Calculated properties

We ran HSE06 on r2SCAN+rVV10 geometries on HfO2 (polar orthorhombic Pca2₁) doped with Al on 6.25% of the cation sublattice and charge-balanced by vacancies on 1.56% of O sites (fully relaxed, single Hf30Al2O63 SQS) (remark: not checked against measurements) and found that its calculated energy gap (counting any defect levels) is 5.40 eV. We ran HSE06 on r2SCAN+rVV10 geometries on Hf0.5Zr0.5O2 (polar orthorhombic Pca2₁) doped with Yb on 12.5% of the cation sublattice and charge-balanced by vacancies on 3.12% of O sites (0 GPa, one Hf14Zr14Yb4O62 quasirandom supercell, lowest of the unconstrained ferroelectric switching paths found, 32 formula units) (remark: 4f levels left out) and found that its calculated energy gap (at the transition state) is 5.23 eV. When the 180° domain wall on (010) in polar orthorhombic (Pca21) HfO2 (with the tetragonal pattern reversed and the polar layers in register, which is locally Pbca, strained across the polar axis by +3% along a and 0% along b) is calculated with r2SCAN+rVV10 (remark: not checked against measurements), the calculated energy gap (of a single domain, on the supercell's k-mesh) is 4.99 eV, the calculated energy gap (with the walls, on the supercell's k-mesh) is 4.87 eV, the VBM shift relative to a single domain is 0.00 eV and the conduction band minimum relative to that of a single domain is -0.12 eV. We ran DFT-LDA on charge-compensated Y-doped tetragonal ZrO2 (P42/nmc) with Y on 6.25% of cation sites and vacancies on 1.56% of O sites (on a (111) polar-phase template at 0% epitaxial strain, in its own energetically favored orientation, one Zr30Y2O63 quasirandom configuration) (remark: not checked against measurements) and found that its calculated energy gap (counting any defect levels) is 3.93 eV.